Computed values

monoclinic BiSb<sub>3</sub>Te<sub>6</sub> (space group Pm), temperature: 300, bands: hse06, doping: 19; Boltzmann transport at a constant relaxation time (r²SCAN's bands fitted to HSE06's, with spin-orbit coupling); n-type Seebeck coefficient S (10¹⁹ cm⁻³, 300 K, CRTA) -178 μV/K; transport effective mass at an electron density of 10¹⁹ cm⁻³ and 300 K 0.16 m_e; Fermi surface complexity factor at an electron concentration of 10¹⁹ cm⁻³ and 300 K 3.5; maximum n-type power factor at 300 K (τ = 10 fs) 6.1 μW/(cm K²); (S²σ)_max for electron doping along the highest-PF axis (CRTA, τ = 10 fs, T = 300 K) 8.7 μW/(cm K²); peak σS² along the most favorable axis relative to σS² along the least favorable axis at equal n-type doping (300 K) 9.9
MgAl2GeN4 (space group Pmn21), temperature: 300, bands: hse06, doping: 19; Boltzmann transport at a constant relaxation time (r²SCAN's bands fitted to HSE06's, with spin-orbit coupling); n-type Seebeck coefficient S (10¹⁹ cm⁻³, 300 K, CRTA) -153 μV/K; transport effective mass at an electron density of 10¹⁹ cm⁻³ and 300 K 0.30 m_e; Fermi surface complexity factor at an electron concentration of 10¹⁹ cm⁻³ and 300 K 1.0; maximum n-type power factor at 300 K (τ = 10 fs) 2.2 μW/(cm K²); (S²σ)_max for electron doping along the highest-PF axis (CRTA, τ = 10 fs, T = 300 K) 2.2 μW/(cm K²); peak σS² along the most favorable axis relative to σS² along the least favorable axis at equal n-type doping (300 K) 1.0